Calculated properties

| crystal | symmetry | case | functional | result |
|---|---|---|---|---|
| CuFeCoAu | #25 | ε_biax = +1.6% in the (001) plane | GGA-PBE | mean atomic volume 13.5 Å³/atom |
| BaMg2P2 | #164 | ε_biax = +0.75% in the (0001) plane | GGA-PBEsol | out-of-plane strain ε⊥ for the (0001) orientation -0.434 % |